Calculated properties

amorphous phase of In-Ga-Zn-O with 1:3:6 cation stoichiometry, O atom (bonded to 1 Ga and 3 Zn; 3.05 Å from the defect) at an O vacancy (charge 0; the missing O was bonded to 1 In, 1 Ga and 2 Zn; nearest metals Zn at 1.6 Å, Zn at 1.7 Å, In at 2.2 Å, Ga at 2.4 Å and Zn at 2.8 Å) by LAK on r²SCAN geometries (remark: such values missed their lab check; a learned potential made the glass) -> quadrupole coupling C_Q of ¹⁷O 3.46 MHz
Ta(110) with 0.8×10¹⁴ F/cm² on its terrace, etch step *TaF + *F → TaF2(g) (the Ta is an adatom, and takes F from the terrace), in-plane supercell area: 1.23 nm2 by rev-vdW-DF2//r²SCAN+rVV10 (remark: not checked against measurements; a higher saddle may lie on the way; its electronic state is in doubt) -> activation barrier 0.56 eV
α-quartz silicon dioxide [P3₂21], Zr_Si-S_O complex, total magnetic moment 0 μB for q = 0 and 1 μB for q = -1 by r²SCAN + one-dimensional multiphonon theory with HSE06 coupling (remark: depends on where the coupling is taken; such values missed their lab check badly, and real capture can be far faster) -> direct multiphonon capture cross-section at 300 K (electron capture at charge 0) 5.4e-16 cm²
a 5-layer stack of WS2 in AbA CaC AcA CaC AbA stacking, sites lettered from the bottom, anions in capitals by optB86b-vdW (remark: not checked against measurements; this method probably binds layers somewhat too strongly) -> interlayer binding energy (per interface) 25.25 meV/Å²
an O vacancy with added H near the interface of amorphous HfO2 on monolayer MoS2, 1.1 Å into the amorphous HfO2 from interface 1 by r²SCAN+rVV10 (remark: one site in one model; one charge is only metastable; includes a wider rearrangement of the stack; its depth differs with its charge; the same calculation in HSE06 missed its lab check) -> transition level above valence band of monolayer MoS2 (+1/-2) 2.08 eV, transition level above valence band of monolayer MoS2 (-1/-2) 2.09 eV, transition level above valence band of monolayer MoS2 (-2/-3) 2.45 eV
bare Pd(111) following chlorine adsorption, 7.6 × 10¹⁴ cm⁻² Cl added, reaction HCl(g) → Cl(surface) + 1/2 H2(g), in-plane supercell area: 0.79 nm2 by rev-vdW-DF2//r²SCAN+rVV10 (remark: r2SCAN+rVV10 missed its lab check; its electronic state is in doubt; r2SCAN+rVV10's magnetism here may be an artefact) -> mean reaction energy (from zero up to this coverage) -0.60 eV
rearranged form of bare monoclinic HfO2(001), then modified (O replaced by 2 F: 11.4 per nm²), recoil ejection of HfF from the surface, kick along the outward normal to the group HfF as a whole with ligands that it shared with its neighbours, which has 3 Hf-O, 3 Hf-F and 1 F-Hf bonds to the surface and whose Hf lies 1.41 Å below the highest atom, 1.06 nm² cell at 0 K, one trajectory after a recoil of 22.13 eV, the departing fragment being the kicked atoms with any ligands that hung on them, less any that have broken away by r²SCAN molecular dynamics (remark: may be off, as the trajectory didn't conserve energy well) -> rise of the departing fragment (at 117.57 fs) 3.53 Å, rise of the departing fragment (at 142.71 fs) 4.03 Å, rise of the departing fragment (at 169.12 fs) 4.52 Å, rise of the departing fragment (at 202.34 fs) 5.01 Å, rise of the departing fragment (at 242 fs) 5.52 Å, rise of the departing fragment (at 278.97 fs) 6.01 Å
aqueous cleavage of the Sn-O bond of Sn(OH)3-OZn(OH)(H2O)2 (a cluster model of an oxide of In, Ga, Zn or Sn, such as IGZO or ITO) by oxalic acid, extra explicit waters: 3, etchant: 1 M, path: new group binds to the metal first by B3LYP-D4/C-PCM (remark: this method missed its lab check; the metal has fewer neighbors than in many solids, so may react far more easily than its film; the metal may hold too few waters; ωB97M-V's barriers on metals are below measured ones; forms with a further bridge, which can be much lower, were left out) -> Gibbs energy rise at 25 °C (between the two points that set ωB97M-V's barrier) 86.7 kJ/mol
CH₃CNCH₂* → CH₃C* + CH₂N* on the Al/Cu-terminated θ-CuAl₂(101) surface by harmonic transition-state theory on rev-vdW-DF2 (remark: this method missed its lab check on barriers) -> log10 of the forward rate constant in s⁻¹ (200 °C) -0.8, log10 of the forward rate constant in s⁻¹ (300 °C) 1.6, log10 of the forward rate constant in s⁻¹ (400 °C) 3.4
gas-phase reaction TiEt4 + H2S → TiEt3(SH) + C2H6 by r²SCAN-D4//PBE0-D3(BJ) (remark: not checked against measurements; the barrier from the reactants' complex may be much higher) -> activation enthalpy at 298 K (one step, from separated reactants) 11.4 kJ/mol
a 3-atom Zn cluster on bare GaN(10-10), unreacted with the surface by DFT (PBEsol) (remark: the same calculation in r2SCAN+rVV10 missed its lab check; the flat form isn't level) -> energy of the heaped or upright form less the flat-lying form 0.41 eV
dissociation of adsorbed Al(CH₂CHCH₂)I₂ into adsorbed AlI₂ and CH₂CHCH₂ on the Al-terminated NiAl(100) surface by r²SCAN+rVV10//rev-vdW-DF2 (remark: this method puts whole depositions too far uphill; an adsorbate has partly split) -> reaction energy (each species adsorbed separately) -0.20 eV
the gas-phase ligand exchange Ta(N(CH3)2)5 + SiH2Cl2 → TaH(N(CH3)2)4 + SiHCl2N(CH3)2 by transition-state theory with Eckart tunneling on PBE0-D3(BJ)//ωB97X-D3(BJ) (remark: not checked against measurements; overstated, as the saddle lies below the reactants) -> log10 of the rate constant in cm³ molecule⁻¹ s⁻¹ (100 °C, high-pressure limit) -18.4, log10 of the rate constant in cm³ molecule⁻¹ s⁻¹ (200 °C, high-pressure limit) -18.3, log10 of the rate constant in cm³ molecule⁻¹ s⁻¹ (300 °C, high-pressure limit) -18.1, log10 of the rate constant in cm³ molecule⁻¹ s⁻¹ (400 °C, high-pressure limit) -18.0
single B atom on free-standing monolayer 1H-MoS₂ with two S vacancies, one per face, as close together as possible, where the atom lands by r²SCAN+rVV10 -> calculated gap between the filled and empty levels at Γ (in a periodic sheet of 79 atoms) 0.46 eV
amorphous TeO2, reaction Te-O + H2O → Te-OH + H-O of one molecule with one Te-O bond, at one 1.86 Å bond picked as typical, with the attacked Te bonded to 4 O, and the leaving O to 2 Te at an angle of 156° to the bond, in the product by r²SCAN+rVV10 (remark: a learned potential made the glass) -> distance from the attacked Te to the leaving O 2.43 Å, distance from the attacked Te to the molecule's O 1.95 Å, distance from the molecule's O to the transferred H 2.91 Å, distance from the leaving O to the transferred H 0.99 Å
excess sulfur atom in a-TiSi, in a single cell, at the most stable site, nearest Ti atoms at 2.39, 2.41, 2.45, 2.46, 2.46, 2.48 Å by DFT (r2SCAN) (remark: a most stable site has a host atom moved to another place, and a lower one may have been missed; a learned potential made the glass) -> vibrational frequency of S in the fixed host (lowest of three modes) 270 cm⁻¹, vibrational frequency of S in the fixed host (middle of three modes) 312 cm⁻¹, vibrational frequency of S in the fixed host (highest of three modes) 333 cm⁻¹
decomposition of surface-bound SiF₄ to surface-bound SiF₃ and F on Si-terminated IrSi(011) (b < a < c) bearing an Cl precoverage of 5.1 per nm², periodic surface cell of 1.57 square nanometres by optB88-vdW//rev-vdW-DF2 (remark: the same calculation in rev-vdW-DF2 missed its lab check on clean surfaces' barriers; the layer rearranges into a higher form than its reference, and a lower one may exist) -> activation barrier from the adsorbed reactant 1.45 eV, reverse activation barrier from the separately adsorbed products 1.33 eV, energy of the transition state relative to the gas-phase reactant 1.14 eV, energy of the transition state less that on the clean surface, both relative to the gas 0.81 eV
nitrided SiO2 on Si0.75Ge0.25(110) strained to Si, Si atom (bonded to 2 Si at 2.35 to 2.37 Å and 1 Ge at 2.42 Å; 0.0 Å from the defect's centre; 0.6 Å into the Si0.75Ge0.25 from the interface) at a Si dangling bond (backed by two Si and one Ge) (charge -1; 0.6 Å into the Si0.75Ge0.25 from the interface) in a stack by hybrid DFT (HSE06) (remark: one small model of the interface) -> intrinsic-atomic-orbital (IAO) charge of Si (ground state) -0.29 e
(110)-oriented aluminum with 6.7 × 10¹⁴ chlorine atoms/cm² added to its bare surface, recoil ejection of Cl from the surface, momentum imparted along the outward normal to the topmost atom, Cl, held to the surface by 1 Cl-Al bond, 0.90 nm² surface cell at 0 K by RPBE on r²SCAN geometries (remark: the same calculation in r2SCAN missed its lab check on differences between elements' cohesive energies) -> frozen-atom removal energy (to take neutral Cl far away with every atom frozen) 3.38 eV
amorphous oxide of In and Ga in the atomic ratio 2:1, O atom (neighbours Ga at 1.94 Å (which has 5 O), In at 2.13 Å (6 O), In at 2.23 Å (6 O), In at 2.27 Å (6 O)), quenched structure 3, no defects by DFT (r2SCAN) (remark: not checked against measurements; a learned potential made the glass) -> initial-state O 1s binding-energy shift (relative to its element's mean in the defect-free film) 0.28 eV
SiH2 adsorbed on Ir(100) by optB88-vdW//rev-vdW-DF2 (remark: the same calculation in rev-vdW-DF2 missed its lab check) -> formation energy (against SiH4(g) and H2(g)) -1.83 eV
interstitial P at the Σ7 (321)[-111] symmetric tilt grain boundary in bcc W, areal density of 1 P per 0.38 nm² of interface, extension normal to the interface at 0 K, in-plane cell vectors frozen, 60-site bicrystal, minimum width 5.5 Å, interfaces 13 Å apart, strain relative to the P-free bicrystal length, tensile stress positive by DFT (r2SCAN) (remark: not fully relaxed) -> normal stress (at 18% strain) 20.2 GPa, normal stress (at 21% strain) 16.2 GPa
alpha-Al2O3 [R-3c], Y on Al's site next to a vacancy of O, net spin 1 μB at charge +3 and 0 μB at charge +2 by DD-r²SCAN -> transition level above valence band (+3/+2) 1.35 eV, transition level below conduction band (+3/+2) 8.80 eV
gaseous Ru(MeCp)(NH2), name: amido(methylcyclopentadienyl)ruthenium by binary-encounter-Bethe (BEB) theory on G0W0 levels//ωB97X-D3(BJ) (remark: not checked against measurements) -> total electron-impact ionization cross section at 8 eV 0.407 Å², total electron-impact ionization cross section at 10 eV 1.79 Å², total electron-impact ionization cross section at 12 eV 3.56 Å², total electron-impact ionization cross section at 15 eV 6.64 Å², total electron-impact ionization cross section at 20 eV 12.1 Å², total electron-impact ionization cross section at 30 eV 19.5 Å²